Simulation summary

F-terminated amorphous HfO<sub>2</sub> (6.7 F nm⁻²), reaction [C2H6N]* + MoO2Cl2 → Cl* + [C2H6N]MoO2Cl at a full inhibitor layer of (dimethylamino)trimethylsilane (bound by SiMe3(NMe2) + F* → C2H6N* + SiC3H9F; 2.5 per nm²), less one molecule per cell,, 1.19 nm² surface unit cell, gas-phase pressure of 10 Pa by transition-state theory on rev-vdW-DF2//r²SCAN+rVV10 (remark: not checked against measurements; one patch of a glass that a learned potential made; the slab has a lower form; with estimated vibrations) => log k (base 10, k in s⁻¹) for the surface reaction from the adsorbed state at 400 °C -3.0
pristine W(110), reaction [C2H5S]* + HfCl4 → Cl* + [C2H5S]HfCl3* at a full inhibitor layer of diethyl sulfide (bound by Et2S → C2H5S* + C2H5*; 2.7 per nm²), 1.48 nm² surface unit cell, gas-phase pressure of 10 Pa by transition-state theory on r²SCAN+rVV10 (remark: not checked against measurements; from a constrained structure, not a true saddle; the top may be a constrained point on the way into the layer; with estimated vibrations) => log k (base 10, k in s⁻¹) for the surface reaction from the adsorbed state at 250 °C 10.6
pristine (100) surface of TiN, reaction AlH3(NMe3) → AlH2(NMe3)* + H* (AlH3(NMe3) = trihydrido(trimethylamine)aluminium), 1.16 nm² surface unit cell, gas-phase pressure of 10 Pa by transition-state theory on rev-vdW-DF2//r²SCAN+rVV10 (remark: this method missed its lab check on sticking probabilities; its electronic state is in doubt; with estimated vibrations) => log k (base 10, k in s⁻¹) for the surface reaction from the adsorbed state at 250 °C 0.8
OH-terminated amorphous SiO<sub>2</sub> (4.1 OH nm⁻²), reaction O-[C3H9Si]* + AlH3(NMe3) → O-AlH2(NMe3)* + [C3H9Si]H (AlH3(NMe3) = trihydrido(trimethylamine)aluminium) at a full inhibitor layer of (dimethylamino)trimethylsilane (bound by SiMe3(NMe2) + H* → SiC3H9* + C2H7N; 2.8 per nm²), 1.45 nm² surface unit cell, gas-phase pressure of 10 Pa by transition-state theory on ωB97M-V//r²SCAN+rVV10 (remark: not checked against measurements; one patch of a glass that a learned potential made; the slab has a lower form; with estimated vibrations) => log k (base 10, k in s⁻¹) for the surface reaction from the adsorbed state at 250 °C 1.8
pristine Ru(0001), reaction Ru(acac)3 → Ru(acac)2* + acac* (Ru(acac)3 = tris(acetylacetonato)ruthenium) at a full inhibitor layer of acetic acid (bound by AcOH → C2H3O2* + ½ H2; 7.6 per nm²), less one molecule per cell,, 1.57 nm² surface unit cell, gas-phase pressure of 10 Pa by transition-state theory on rev-vdW-DF2//r²SCAN+rVV10 (remark: not checked against measurements; a surface atom is drawn up, over an unknown barrier; from a constrained structure, not a true saddle; with estimated vibrations) => log k (base 10, k in s⁻¹) for the surface reaction from the adsorbed state at 250 °C -53.6
pristine Cu(111), reaction HfCp2Me2 → C12H15Hf* + H* (by C-H scission; HfCp2Me2 = bis(cyclopentadienyl)dimethylhafnium), 0.88 nm² surface unit cell, gas-phase pressure of 10 Pa by transition-state theory on rev-vdW-DF2//r²SCAN+rVV10 (remark: this method missed its lab check on sticking probabilities) => log k (base 10, k in s⁻¹) for the surface reaction from the adsorbed state at 250 °C 1.9, common logarithm of the rate coefficient for the reverse process (per second) at 250 °C 5.2, lg of the reactive collision probability at the surface at 250 °C -9.4